Simulation summary

G0W0@ωB97X-D3(BJ)//ωB97X-D3(BJ) run on gaseous Zr(MeCp)2Me(OMe), name: methoxo(methyl)bis(methylcyclopentadienyl)zirconium (remark: not checked against measurements) finished: binding energy of occupied level 13 counted down from the HOMO, degenerate levels counted once = 14.5 eV, binding energy of occupied level 14 counted down from the HOMO, degenerate levels counted once = 14.5 eV, binding energy of occupied level 15 counted down from the HOMO, degenerate levels counted once = 14.9 eV, binding energy of occupied level 16 counted down from the HOMO, degenerate levels counted once = 15.1 eV, binding energy of occupied level 17 counted down from the HOMO, degenerate levels counted once = 16.6 eV, binding energy of occupied level 18 counted down from the HOMO, degenerate levels counted once = 17.6 eV
G0W0@ωB97X-D3(BJ)//ωB97X-D3(BJ) run on gaseous ScCl2(NMe2), name: dichloro(dimethylamido)scandium (remark: not checked against measurements) finished: binding energy of occupied level 13 counted down from the HOMO, degenerate levels counted once = 20.4 eV, binding energy of occupied level 14 counted down from the HOMO, degenerate levels counted once = 23.3 eV, binding energy of occupied level 15 counted down from the HOMO, degenerate levels counted once = 23.8 eV, binding energy of occupied level 16 counted down from the HOMO, degenerate levels counted once = 27.6 eV, binding energy of occupied level 17 counted down from the HOMO, degenerate levels counted once = 39.5 eV
G0W0@ωB97X-D3(BJ)//ωB97X-D3(BJ) run on gaseous dmap, name: 1-dimethylamino-2-propoxyl radical (remark: not checked against measurements) finished: binding energy of occupied level 13 counted down from the HOMO, degenerate levels counted once = 14.6 eV, binding energy of occupied level 14 counted down from the HOMO, degenerate levels counted once = 14.8 eV, binding energy of occupied level 15 counted down from the HOMO, degenerate levels counted once = 15.4 eV, binding energy of occupied level 16 counted down from the HOMO, degenerate levels counted once = 15.8 eV, binding energy of occupied level 17 counted down from the HOMO, degenerate levels counted once = 16.3 eV, binding energy of occupied level 18 counted down from the HOMO, degenerate levels counted once = 16.6 eV
G0W0@ωB97X-D3(BJ)//ωB97X-D3(BJ) run on gaseous GaMe(vinyl), name: methyl(vinyl)gallium (remark: not checked against measurements) finished: binding energy of occupied level 13 counted down from the HOMO, degenerate levels counted once = 25.7 eV, binding energy of occupied level 14 counted down from the HOMO, degenerate levels counted once = 25.8 eV
G0W0@ωB97X-D3(BJ)//ωB97X-D3(BJ) run on gaseous SeCl(OtBu), name: (tert-butoxo)chloroselenium finished: binding energy of occupied level 13 counted down from the HOMO, degenerate levels counted once = 18.4 eV
G0W0@ωB97X-D3(BJ)//ωB97X-D3(BJ) run on gaseous [CuCl]2, name: copper monochloride dimer (remark: not checked against measurements) finished: binding energy of occupied level 13 counted down from the HOMO, degenerate levels counted once = 13.5 eV, binding energy of occupied level 14 counted down from the HOMO, degenerate levels counted once = 24.2 eV
G0W0@ωB97X-D3(BJ)//ωB97X-D3(BJ) run on gaseous ReI4, name: rhenium tetraiodide (remark: not checked against measurements) finished: binding energy of occupied level 13 counted down from the HOMO, degenerate levels counted once = 11.7 eV, binding energy of occupied level 14 counted down from the HOMO, degenerate levels counted once = 11.8 eV, binding energy of occupied level 15 counted down from the HOMO, degenerate levels counted once = 12.1 eV, binding energy of occupied level 16 counted down from the HOMO, degenerate levels counted once = 12.2 eV, binding energy of occupied level 17 counted down from the HOMO, degenerate levels counted once = 12.4 eV, binding energy of occupied level 18 counted down from the HOMO, degenerate levels counted once = 12.7 eV
G0W0@ωB97X-D3(BJ)//ωB97X-D3(BJ) run on gaseous In(NMe3), name: (trimethylamine)indium (remark: not checked against measurements) finished: binding energy of occupied level 13 counted down from the HOMO, degenerate levels counted once = 23.6 eV, binding energy of occupied level 14 counted down from the HOMO, degenerate levels counted once = 29.3 eV
G0W0@ωB97X-D3(BJ)//ωB97X-D3(BJ) run on gaseous RhF4, name: rhodium tetrafluoride (remark: not checked against measurements) finished: binding energy of occupied level 13 counted down from the HOMO, degenerate levels counted once = 18.3 eV, binding energy of occupied level 14 counted down from the HOMO, degenerate levels counted once = 18.8 eV, binding energy of occupied level 15 counted down from the HOMO, degenerate levels counted once = 19.5 eV, binding energy of occupied level 16 counted down from the HOMO, degenerate levels counted once = 19.6 eV, binding energy of occupied level 17 counted down from the HOMO, degenerate levels counted once = 36.5 eV, binding energy of occupied level 18 counted down from the HOMO, degenerate levels counted once = 37.2 eV
G0W0@ωB97X-D3(BJ)//ωB97X-D3(BJ) run on gaseous SiCl2(SH), name: dichloro(sulfanyl)silicon (remark: not checked against measurements) finished: binding energy of occupied level 13 counted down from the HOMO, degenerate levels counted once = 23.4 eV, binding energy of occupied level 14 counted down from the HOMO, degenerate levels counted once = 25.4 eV, binding energy of occupied level 15 counted down from the HOMO, degenerate levels counted once = 26.1 eV
G0W0@ωB97X-D3(BJ)//ωB97X-D3(BJ) run on gaseous P(NHMe)3, name: tris(methylamino)phosphine finished: binding energy of occupied level 13 counted down from the HOMO, degenerate levels counted once = 17.0 eV, binding energy of occupied level 14 counted down from the HOMO, degenerate levels counted once = 18.9 eV
G0W0@ωB97X-D3(BJ)//ωB97X-D3(BJ) run on gaseous ZrF4(thf), name: tetrafluoro(tetrahydrofuran)zirconium (remark: not checked against measurements) finished: binding energy of occupied level 13 counted down from the HOMO, degenerate levels counted once = 18.2 eV, binding energy of occupied level 14 counted down from the HOMO, degenerate levels counted once = 18.2 eV, binding energy of occupied level 15 counted down from the HOMO, degenerate levels counted once = 20.9 eV, binding energy of occupied level 16 counted down from the HOMO, degenerate levels counted once = 20.9 eV, binding energy of occupied level 17 counted down from the HOMO, degenerate levels counted once = 24.9 eV, binding energy of occupied level 18 counted down from the HOMO, degenerate levels counted once = 26.1 eV
G0W0@ωB97X-D3(BJ)//ωB97X-D3(BJ) run on gaseous GeF4(py), name: tetrafluoro(pyridine)germanium finished: binding energy of occupied level 13 counted down from the HOMO, degenerate levels counted once = 16.3 eV, binding energy of occupied level 14 counted down from the HOMO, degenerate levels counted once = 16.7 eV, binding energy of occupied level 15 counted down from the HOMO, degenerate levels counted once = 16.7 eV, binding energy of occupied level 16 counted down from the HOMO, degenerate levels counted once = 17.4 eV, binding energy of occupied level 17 counted down from the HOMO, degenerate levels counted once = 17.6 eV, binding energy of occupied level 18 counted down from the HOMO, degenerate levels counted once = 19.0 eV
G0W0@ωB97X-D3(BJ)//ωB97X-D3(BJ) run on gaseous PtF2, name: platinum difluoride (remark: not checked against measurements) finished: binding energy of occupied level 13 counted down from the HOMO, degenerate levels counted once = 37.2 eV
G0W0@ωB97X-D3(BJ)//ωB97X-D3(BJ) run on gaseous IrCp(CO)(thf), name: carbonyl(cyclopentadienyl)(tetrahydrofuran)iridium (remark: not checked against measurements) finished: binding energy of occupied level 13 counted down from the HOMO, degenerate levels counted once = 13.9 eV, binding energy of occupied level 14 counted down from the HOMO, degenerate levels counted once = 14.6 eV, binding energy of occupied level 15 counted down from the HOMO, degenerate levels counted once = 15.1 eV, binding energy of occupied level 16 counted down from the HOMO, degenerate levels counted once = 15.1 eV, binding energy of occupied level 17 counted down from the HOMO, degenerate levels counted once = 16.2 eV, binding energy of occupied level 18 counted down from the HOMO, degenerate levels counted once = 17.5 eV